rev-vdW-DF2 run on elementary step CH₃OH(ad) → CH₃O(ad) + H(ad) on acac-modified Rh(211) (ligand density 1.7 nm⁻²), 1.78 nm² cell, acac: acetylacetonate (remark: this method missed its lab check on clean surfaces' barriers; the barrier may be too high, as the path starts above the reactants' lowest state) finished: activation barrier from the adsorbed reactant = 0.84 eV, reverse activation barrier from the separately adsorbed products = 1.11 eV
optB88-vdW//rev-vdW-DF2 run on splitting of adsorbed SiBr₃ into adsorbed SiBr₂ and one bromine adatom on the silicon-terminated (210) face of HfSi (axis lengths b < c < a) (remark: the same calculation in rev-vdW-DF2 missed its lab check) finished: activation barrier from the adsorbed reactant = 0.05 eV
rev-vdW-DF2 run on the reaction Mo((CH3)3CN)2Cl2* → Mo(CH3C(CH2)(CH3)N)((CH3)3CN)Cl2* + H* on Mo(110) precovered with 2.3 (CH3)3CN per nm², 1.75 nm² cell (remark: this method missed its lab check on clean surfaces' barriers; it may split as it lands) finished: activation barrier from the adsorbed reactant = 0.68 eV
rev-vdW-DF2 run on the reaction AlH3(N(CH3)3)* → AlH3* + N(CH3)3* on Al/Rh-terminated RhAl(110) precovered with 15.8 Rh per nm², 1.01 nm² cell (remark: this method missed its lab check on clean surfaces' barriers; an adsorbed state may be short-lived; it may split as it lands; only an estimate, as no saddle converged) finished: activation barrier from the adsorbed reactant = 1.79 eV
optB88-vdW//rev-vdW-DF2 run on the reaction CH2NCH2* → CH2NCH* + H* on Al/Cu-terminated η2-CuAl(001) (axes b < c < a) (remark: the same calculation in rev-vdW-DF2 missed its lab check; only an estimate, as no saddle converged) finished: activation barrier from the adsorbed reactant = 0.97 eV
rev-vdW-DF2 run on cobalt–ligand bond scission Co(CH₃N(CH₂)CH₂CH₂N(CH₃)CH₃)Cl₂* → CoCl₂* + CH₃N(CH₂)CH₂CH₂N(CH₃)CH₃* on Co/Si-terminated CoSi₂(110) (remark: this method missed its lab check) finished: activation barrier from the adsorbed reactant = 0.43 eV
optB88-vdW//rev-vdW-DF2 run on reaction Ru(cymene)(tmm)* → Ru(tmm)* + cymene* on Ru(0001) precovered with 7.5 O per nm², 1.59 nm² cell, cymene: p-cymene, tmm: trimethylenemethane (remark: the same calculation in rev-vdW-DF2 missed its lab check on clean surfaces' barriers; the path may rise further; only an estimate, as no saddle converged) finished: activation barrier from the adsorbed reactant = 1.63 eV
optB88-vdW//rev-vdW-DF2 run on *CH₃CH₂OH → *CH₂CH₂OH + *H on CH₂CHCH₂*-precovered Ir(111), 2.9 CH₂CHCH₂* nm⁻², 1.03 nm² cell (remark: the same calculation in rev-vdW-DF2 missed its lab check on clean surfaces' barriers) finished: activation barrier from the adsorbed reactant = 1.05 eV, reverse activation barrier from the separately adsorbed products = 0.97 eV
rev-vdW-DF2 run on reaction Co(acac)2* → Co(CH3C(O)CHC(CH2)O)(acac)* + H* on Co/Si-terminated CoSi(100) precovered with 1.9 acac per nm², 1.56 nm² cell, acac: acetylacetonate (remark: this method missed its lab check on clean surfaces' barriers) finished: activation barrier from the adsorbed reactant = 1.20 eV
r²SCAN+rVV10//rev-vdW-DF2 run on the reaction Ru(acac)3* → Ru(acac)2* + acac* on Al-terminated RuAl(100) precovered with 4.3 C2H5 per nm², 1.61 nm² cell, acac: acetylacetonate (remark: the same calculation in rev-vdW-DF2 missed its lab check on clean surfaces' barriers; a lower path may have been missed; only an estimate, as no saddle converged) finished: activation barrier from the adsorbed reactant = 1.88 eV, energy of the transition state relative to the gas-phase reactant = 0.90 eV
RPBE//rev-vdW-DF2 run on *SiBr₃N(CH₃)₂ → *SiBr₂N(CH₃)₂ + *Br on Mo₅Si₃(110) (Si-terminated) (remark: the reactant is unbound in this method, so this means little) finished: activation barrier from the adsorbed reactant = 0.61 eV
r²SCAN+rVV10//rev-vdW-DF2 run on the reaction Al(CH3)2Cl* → Al(CH3)2* + Cl* on Al/Ni-terminated NiAl(110) precovered with 3.0 (EtCp) per nm², 1.64 nm² cell (remark: the same calculation in rev-vdW-DF2 missed its lab check on clean surfaces' barriers; it may split as it lands; getting through the layer probably has a higher barrier) finished: activation barrier from the adsorbed reactant = 1.28 eV
r²SCAN+rVV10//rev-vdW-DF2 run on decomposition of adsorbed Nb(CH₃)₃Cl₂ to adsorbed Nb(CH₃)₃Cl and adsorbed Cl on silicon-terminated NbSi₂(10-12) with 13.7 preadsorbed silicon atoms per square nanometer, 1.53 nm² cell (remark: the same calculation in rev-vdW-DF2 missed its lab check on clean surfaces' barriers; an adsorbed state may be short-lived; a ligand has nearly left the adsorbed molecule; the layer has a lower arrangement that the search missed; the barrier may be too high, as the path starts above the reactants' lowest state) finished: activation barrier from the adsorbed reactant = 0.83 eV
r²SCAN+rVV10//rev-vdW-DF2 run on Al(CH₃CH(CH₂)CH₃)3F* ⟶ Al(CH₃CH(CH₂)CH₃)2F* + CH₃CH(CH₂)CH₃* over Al-terminated D023-ZrAl₃(110) (remark: the same calculation in rev-vdW-DF2 missed its lab check) finished: activation barrier from the adsorbed reactant = 0.73 eV
rev-vdW-DF2 run on the reaction MoO2Cl2* → MoOCl2* + O* on Si-terminated tetragonal MoSi2(112) precovered with 7.3 H per nm², 1.24 nm² cell (remark: this method missed its lab check on clean surfaces' barriers; the surface itself rearranges; the layer rearranges into a higher form than its reference, and a lower one may exist; an adsorbed state may be short-lived; it may split as it lands) finished: activation barrier from the adsorbed reactant = 0.70 eV
RPBE//rev-vdW-DF2 run on reaction Al(CH3CH(CH2)CH3)(Me-amd)* → Al(CH3CH(CH2)CH3)* + Me-amd* on Al/Cu-terminated θ-CuAl2(101), Me-amd: N,N'-dimethylacetamidinate (remark: DFT didn't follow the whole path) finished: activation barrier from the adsorbed reactant = 0.77 eV
rev-vdW-DF2 run on Al(CH₃)₃Cl* dissociation into Al(CH₃)₃* and Cl* on Al-terminated Al₃Ta(110) with 8.6 preadsorbed C atoms per nm², 1.4 nm² cell (remark: this method missed its lab check on clean surfaces' barriers; the surface itself rearranges; the layer rearranges into a lower form than its reference; the layer has a lower arrangement that the search missed; counts from the reactant's rearranged layer; may include a further rebuilding of the surface) finished: activation barrier from the adsorbed reactant = 0.45 eV
r²SCAN+rVV10//rev-vdW-DF2 run on formation of SiH₂N(CH₃)₂* and H* from SiH₃N(CH₃)₂* on the Ni/Si-terminated NiSi(111) slab with Ni preadsorbed at an areal density of 7.8 nm⁻², 1.16 nm² cell (remark: the same calculation in rev-vdW-DF2 missed its lab check on clean surfaces' barriers; an adsorbed state may be short-lived; it may split as it lands) finished: activation barrier from the adsorbed reactant = 0.01 eV
optB88-vdW//rev-vdW-DF2 run on the reaction Pt(CH2CHCH2)(CH2CHCH)* → Pt(CH2CHCH2)* + CH2CHCH* on Si-terminated PtSi(011) (axes b < a < c) (remark: the same calculation in rev-vdW-DF2 missed its lab check; the barrier may be far too high, as the path may not begin at the reactant's lowest pose) finished: activation barrier from the adsorbed reactant = 0.37 eV
optB88-vdW//rev-vdW-DF2 run on the reaction MoF6* → MoF5* + F* on Si-terminated Mo3Si(110) precovered with 7.4 Cl per nm², 1.35 nm² cell (remark: the same calculation in rev-vdW-DF2 missed its lab check on clean surfaces' barriers; the layer rearranges into a higher form than its reference, and a lower one may exist) finished: activation barrier from the adsorbed reactant = 0.17 eV
r²SCAN+rVV10//rev-vdW-DF2 run on Al(dmap)Cl₂* → AlCl₂* + dmap* on Ni₂Al₃(10-11) terminated by Al, dmap: 1-dimethylamino-2-propoxide (remark: the same calculation in rev-vdW-DF2 missed its lab check; DFT didn't follow the whole path) finished: activation barrier from the adsorbed reactant = 1.36 eV, energy of the transition state relative to the gas-phase reactant = -0.84 eV
optB88-vdW//rev-vdW-DF2 run on the reaction Pt(Cp)* → Pt(cyclo[CCHCHCHCH])* + H* on Pt(111) (remark: the same calculation in rev-vdW-DF2 missed its lab check; the barrier may be too low, as DFT didn't follow the whole path) finished: activation barrier from the adsorbed reactant = 0.77 eV
rev-vdW-DF2 run on Si(CH₃)₃(N(C(CH₃)(NCH₃))(CH₃))(ads) → Si(CH₃)₂(N(C(CH₃)(NCH₃))(CH₃))(ads) + CH₃(ads) on Co(0001) (remark: this method missed its lab check) finished: activation barrier from the adsorbed reactant = 0.78 eV, energy of the transition state relative to the gas-phase reactant = -0.61 eV
RPBE//rev-vdW-DF2 run on the reaction HN(CH3)2* → N(CH3)2* + H* on Si/Ti-terminated Ti5Si3(0001) (remark: the program warned about an electronic state) finished: activation barrier from the adsorbed reactant = 0.84 eV, energy of the transition state relative to the gas-phase reactant = 0.16 eV